Simulation summary

ordered Sc0.25Ga0.25Al0.5N (Pmm2) (ε_biax = +2% in the (001) plane, all other strains zero) was studied in DD-RSH-CAM, where its computed band gap equals 4.48 eV.
IrLaNaSr2 (P4/mmm) was studied in PET-MAD-S 1.6 (machine-learned potential), where its ΔEf equals -0.27 eV per atom.
Al7As3Sb4 (R3m) was studied in MGGAC, where its effective mass of electrons equals 0.38 mₑ.
Within LDA, ordered ZnSe0.8Te0.2 (C2/m) is found to have a ΔEf of -0.37 eV per atom.
Mg2CaP2O8 (R-3) was studied in GGA-PBEsol (remark: without LO-TO splitting), where its highest Γ-point phonon frequency equals 1162 cm-1.
Within SCAN, Li2Ga2S3Se (C2) (remark: doubtful: it includes the strain energy of another functional's geometry) is found to have a ΔEf of -1.14 eV per atom.
ordered CoS0.5Te0.5 (P-4m2) was studied in HSE, where its atomic volume equals 17.3 A^3/atom.
ZrCdGeO5 (C2/c) was studied in HSE, where its computed lowest direct bandgap equals 4.577 eV.
Si3MoRu2 (P4/mmm) was studied in r²SCAN+SOC, where its density of states N(E) averaged over approximately EF ± 0.4 eV equals 0.469 states/eV per atom.
Within GGA-PBEsol, Ag2CuNbTe4 (P-42m) (remark: without LO-TO splitting) is found to have a highest Γ-point phonon frequency of 248 cm-1.
Within GGA-PBEsol, PtBaS6 (P-1) is found to have a computed lowest direct bandgap of 1.353 eV.
Experimentally, CdTiO3 (α) has a formation enthalpy of -294.42 kcal/mol, or -2.5535 eV/atom (298 K). Within r²SCAN, cadmium titanium oxide (Cmc21) is found to have a ΔEf of -2.43 eV per atom.
scandium sesquiselenide (Pnma) (ε_biax = +4.5% in the (001) plane, all other strains zero) was studied in HSE, where its average nearest-neighbor distance equals 2.779 angstrom, its minimum distance from Se to its nearest neighbors equals 2.761 angstrom and its longest Se bond length in the first coordination shell equals 3.131 angstrom.
In the lab, unstrained ZnP2 (primitive tetragonal, P41212) shows a = 5.08, c = 18.69 Å (X-ray diffraction). In the lab, unstrained ZnP2 (tetragonal, P41212) shows a density of 3.51 g/cm³. Within r²SCAN, red zinc diphosphide ((001)-plane biaxial strain: +3%) is found to have a cell length a of 5.211 angstrom, a lattice parameter c of 18.04 angstrom, a density ρ of 3.453 g cm⁻³, an average nearest-neighbor distance of 2.247 angstrom, a minimum distance from P to its nearest neighbors of 2.188 angstrom and a longest P bond length in the first coordination shell of 2.440 angstrom.
Within MEAM (force field), nickel trialuminide (C2/m) (-1% [100] uniaxial strain) (remark: doubtful: it relaxed to a cell whose proportions differ from the given one's by over 8%) is found to have an atomic volume of 14.2 A^3/atom.
Within HSE03, HfCu6Ga (P4/mmm) is found to have a computed band gap of 0.00 eV.
AlGa4TlP6 (P3m1) was studied in HSE, where its effective mass of electrons equals 0.29 mₑ.
Within LDA, ZnAuLaP2 (P3m1) is found to have a density of states N(E) averaged over approximately EF ± 0.2 eV of 0.070 states/eV per atom.
Within r²SCAN+SOC, Nb3TiB4 (Cm) is found to have an atomic volume of 11.2 A^3/atom.
LaPdGeN (P4/nmm) was studied in rev-vdW-DF2, where its ΔEf equals -1.00 eV per atom.
Within GGA-PBEsol, Co7Ge (Fm-3m) (remark: without LO-TO splitting) is found to have a highest Γ-point phonon frequency of 293 cm-1.
Within rVV10, P4Te3 (R-3m) (under 1.5 GPa) is found to have an atomic volume of 23.4 A^3/atom.
PdNa2C2 (P-3m1) was studied in GGA-PBEsol, where its atomic volume equals 17.9 A^3/atom.
Within AM05, NbReB2 (Amm2) is found to have an atomic volume of 10.4 A^3/atom.
lanthanum diselenide (Immm) was studied in r²SCAN, where its cell length a equals 4.359 angstrom, its lattice constant b equals 5.879 angstrom, its lattice parameter c equals 13.96 angstrom, its density ρ equals 5.510 g cm⁻³, its average nearest-neighbor distance equals 2.758 angstrom and its mean nearest-neighbour (NN) separation for selenium equals 2.664 angstrom.
Within HSE, Pb3ZnMg2Se3Te3 (Cm) (in the unit cell of Mg2ZnCd3Se3Te3) is found to have a computed band gap of 1.13 eV.
Within r²SCAN, AgCuF6 (P312) (+3.6% shear strain between [11-20] and [1-100]) (remark: without LO-TO splitting) is found to have a highest Γ-point phonon frequency of 491 cm-1.
Within r²SCAN, AgRuMo6 (Pm-3) is found to have an atomic volume of 15.6 A^3/atom.
AlGa3B3N7 (R3m) (under 12 GPa) was studied in PET-OMAD-S (machine-learned potential), where its atomic volume equals 8.5 A^3/atom.
Pd5Pt (P4/mmm) was studied in HSE, where its frequency of the lowest Γ-point optical mode (negative values denote imaginary frequencies) equals 61.05 cm-1.
SnZrS2Te2 (P3m1) (-1.5% [11-20] uniaxial strain) was studied in r²SCAN+D3(BJ), where its computed band gap equals 0.00 eV.
Within r²SCAN+D3(BJ)-ATM, ScBi2O4F (C2/m) is found to have an effective mass of electrons of 0.43 mₑ.